Within r²SCAN+U, Cu2 Mo1 O4 (No. 122) is found to have a bulk modulus B of 84 GPa. Within DFT (r2SCAN), Cr3 Na1 Te3 (No. 176) is found to have a bulk modulus B of 24 GPa. As2 In8 Se9 (No. 143) was studied in r²SCAN+rVV10, where its bulk modulus B equals 24 GPa. Within r²SCAN+rVV10, Na2SeO3 (sodium selenite) (No. 14) is found to have a bulk modulus B of 41 GPa. Within r²SCAN+D4, HfS2 (hafnium disulfide) (No. 194) is found to have a bulk modulus B of 39 GPa. In experiments on HfS2 (P-3m1), the bulk modulus is 31.9 GPa. Within r²SCAN+rVV10, Co4 Fe1 Ge5 Li3 Ti2 V3 (No. 44) is found to have a bulk modulus B of 173 GPa. Within r²SCAN+rVV10, Li1 O2 Ta1 (No. 166) is found to have a bulk modulus B of 176 GPa. Ga1 Li1 N3 Nb1 (No. 4) was studied in DFT (r2SCAN), where its bulk modulus B equals 115 GPa. Within DFT (r2SCAN), Sn11GeSe24 (P-3m1) is found to have a bulk modulus B of 38 GPa. Within r²SCAN+rVV10, S3 Te1 W2 (No. 160) is found to have a bulk modulus B of 50 GPa. Ca2 O8 Sn3 (No. 12) was studied in DFT (r2SCAN), where its bulk modulus B equals 125 GPa. Ti3ZnN (Pm-3m) was studied in DFT (r2SCAN), where its bulk modulus B equals 174 GPa. Within DFT (r2SCAN), MgCo2O4 (magnesium cobaltite) (No. 91) is found to have a bulk modulus B of 202 GPa. S1 Se2 (No. 12) was studied in r²SCAN+rVV10, where its bulk modulus B equals 28 GPa. YMgAu4 (F-43m) was studied in DFT (r2SCAN), where its bulk modulus B equals 116 GPa. Within DFT (r2SCAN), Au2 Hf1 (No. 180) is found to have a bulk modulus B of 164 GPa. Al2 Ge1 Zn1 (No. 123) was studied in DFT (r2SCAN), where its bulk modulus B equals 80 GPa. Ba1 Na2 S4 (No. 140) was studied in r²SCAN+rVV10, where its bulk modulus B equals 39 GPa. Ca2 Li3 Nb1 P4 (No. 164) was studied in DFT (r2SCAN), where its bulk modulus B equals 51 GPa. Ga2 Se1 Te1 (No. 186) was studied in r²SCAN+D4, where its bulk modulus B equals 27 GPa. Ta2VWSe6 (P6322) was studied in DFT (r2SCAN), where its bulk modulus B equals 76 GPa. Hf1 Mo1 O11 Sr1 V2 (No. 9) was studied in DFT (r2SCAN), where its bulk modulus B equals 53 GPa. CaHg3Ti4O12 (Im-3) was studied in DFT (r2SCAN), where its bulk modulus B equals 206 GPa. Within DFT (r2SCAN), SiC (silicon carbide) (No. 166) is found to have a bulk modulus B of 222 GPa. When SiC (3C, F-43m) is measured, the bulk modulus is 227 GPa (Raman). Within DFT (r2SCAN), LiAg4Au4 (I4/mmm) is found to have a bulk modulus B of 113 GPa. CdZnSb2 (P212121) was studied in r²SCAN+rVV10, where its bulk modulus B equals 52 GPa. Ni4SiB (P21/m) was studied in DFT (r2SCAN), where its bulk modulus B equals 228 GPa. As1 B4 P3 (No. 121) was studied in DFT (r2SCAN), where its bulk modulus B equals 162 GPa. Within DFT (r2SCAN), Al1 Au1 Pr1 (No. 62) is found to have a bulk modulus B of 84 GPa. Nb2 P5 Si2 (No. 160) was studied in r²SCAN+D4, where its bulk modulus B equals 57 GPa. Lu3 Se2 Si1 (No. 71) was studied in DFT (r2SCAN), where its bulk modulus B equals 80 GPa. Within r²SCAN+rVV10, Se4 Si1 Zn2 (No. 121) is found to have a bulk modulus B of 46 GPa.